DFT results

DD-PBE0 on HSE06 geometries run on AlN (aluminum nitride), Li_Al-Ti_Al, q = 0, S = 1/2, approximate Cs symmetry finished: net spin on all the Al atoms = 0.00 electrons, net spin on all the Li atoms = 0.02 electrons, net spin on all the N atoms = 0.97 electrons, net spin on all the Ti atoms = 0.00 electrons
RPBE ΔSCF on r2SCAN+rVV10 geometries run on adsorbate-free Co (0001) facet, C atom (bonded to 3 H and C) of intact adsorbed EtCOOH, adsorbate coverage of 1.19 per nm² (remark: not checked against measurements; the hole is probably overscreened in this small cell) finished: core-level C 1s binding-energy shift (relative to C bonded to 3 H and C in gaseous EtCOOH, after adding the adsorbate-free surface's work function) = -0.70 eV
PBEsol run on zinc diffusion along the CSL heterointerface of Rh(111) and Al-terminated α-phase Al2O3(0001), domain-matched at 3:1 surface unit cells, 30° twist, Al2O3 carrying strains of -2.2% and -2.2% (remark: the same calculation in r2SCAN missed its lab check; an idealized interface; the cell's two interfaces act on each other across the thin layer) finished: segregation energy from its most stable site in bulk Rh (negative if bound) = -0.25 eV
BEEF-vdW on rev-vdW-DF2 geometries run on Rh(111) (clean surface), ordered monolayer of C6H6O (R-OH → RO* + ½ H2, R = phenyl), 4.02 molecules per square nanometre, with 2 in the computational cell (remark: not checked against measurements; a ring has leant over, and binds through its carbons) finished: reaction energy per molecule (from the uncoated surface and the gas, negative if favourable) = -0.42 eV
rev-vdW-DF2//r2SCAN+rVV10 run on Ge(110) with one H on every top Ge atom after H→Br exchange of 6.6 per nm², removal of one surface atom as GeBr(g), 1.36 nm² slab cell (remark: not checked against measurements; an upper bound) finished: removal energy (at the easiest site found, with any ligands taken from the surface) = 3.21 eV
PBEsol on HSE06 geometries run on GaN (gallium(III) nitride), Fe_Ga-P_N, charge 0, spin 5/2, about C3v symmetry, nucleus: Ga with 4 N at 1.94 to 1.96 Å, 3.22 Å from the atom with the most spin, mean of 6 alike finished: quadrupole coupling eQVzz/h of ⁶⁹Ga = 4.55 MHz, net spin on the atom (in its Voronoi cell) = 0.013 electrons
optB88-vdW//rev-vdW-DF2 run on cyclo[CH(SiI3)CHCHCHCH]* → cyclo[CH(SiI2)CHCHCHCH]* + I* on the Si-terminated (110) surface of Mo5Si3 (remark: the same calculation in rev-vdW-DF2 missed its lab check; an earlier saddle may be higher) finished: activation barrier from the adsorbed reactant = 0.36 eV, energy of the transition state relative to the gas-phase reactant = -1.53 eV
r2SCAN-D4/SMD//B3LYP-D4 with no outer waters run on aqueous conversion of [Cu(NH3)3(H2O)3]³⁺ (octahedral, singlet) to [Cu(NH3)3(H2O)3]³⁺ (octahedral, triplet) (remark: not checked against measurements) finished: standard Gibbs energy change at 25 °C = -5.4 kJ/mol